[r²SCAN+rVV10] a free-standing (011) film of 12 cation layers cut from polar orthorhombic (Pca21) Hf0.5Zr0.5O2, polar axis c, Hf and Zr in alternate planes, bare (remark: not checked against measurements; it may have no barrier to the lower form; only metastable): vacuum level offset ΔE_vac (positive polar face minus negative polar face) = -2.99 eV
[PBEsol on r²SCAN+rVV10 geometries] a free-standing (111) film of 5 cation layers cut from polar orthorhombic (Pca21) ZrO2, polar axis c, with 4 × (O added as a peroxide) on each face per 46 Å² cell (remark: not checked against measurements): vacuum level offset ΔE_vac (positive polar face minus negative polar face) = -0.96 eV
[r²SCAN+rVV10] unsupported (0001) nanosheet of 6 cation layers taken from the wurtzite polymorph of AlN (P6_3mc), adsorption of OH⁻ at the positive polar face and H⁺ at the opposite face, each at an areal density of 1 per 33 Å², 2×2 cell (remark: not checked against measurements; unsure, as the film's gap is nearly or fully closed in r2SCAN+rVV10; it may have no barrier to the lower form; sensitive to the arrangement of H; only metastable): vacuum level offset ΔE_vac (positive polar face minus negative polar face) = -3.46 eV
[r²SCAN on r²SCAN+rVV10 geometries] unsupported (0001) nanosheet of 6 cation layers taken from the wurtzite polymorph of ZnO (P6_3mc), 2×2 lateral supercell (A = 36 Å²), F⁻ anions added on the positive polar face and H⁺ cations on the negative one, 4 per face (remark: not checked against measurements; the relaxation didn't fully converge; unsure, as the film's gap is nearly or fully closed in r2SCAN+rVV10; without spin, though a triplet is lower in r2SCAN+rVV10; some molecules are loosely bound and turn easily; sensitive to the arrangement of H): vacuum level offset ΔE_vac (positive polar face minus negative polar face) = 4.62 eV
[LDA on r²SCAN+rVV10 geometries] a free-standing (0001) film of 6 cation layers cut from wurtzite (P63mc) GaN, 2×2 cell, with 1 × (Cl⁻ added on the positive face and H⁺ added on the negative face) per 35 Å² cell (remark: not checked against measurements; unsure, as the film's gap is nearly or fully closed in r2SCAN+rVV10; without spin, though a triplet is lower in r2SCAN+rVV10; it may have no barrier to the lower form; sensitive to the arrangement of H; only metastable): vacuum level offset ΔE_vac (positive polar face minus negative polar face) = -0.79 eV